1. Bi24V2O41 [P222]: DFT (r2SCAN) static dielectric constant ε0 49.3
2. Sn5Se4S [R3m]: r²SCAN+rVV10 volumetric mass density 5.85 g/cm^3, E_compound − E_competing phases 52 meV per atom, atomization energy per atom 3.53 eV atom⁻¹
3. MgMn2Se2S [P3m1]: hybrid DFT (HSE06) calculated VBM–CBM gap 3.12 eV
4. Sc14Ni3Ga3 [P42/nmc]: DFT (r2SCAN) majority-minus-minority spin polarisation of the current 0.00 %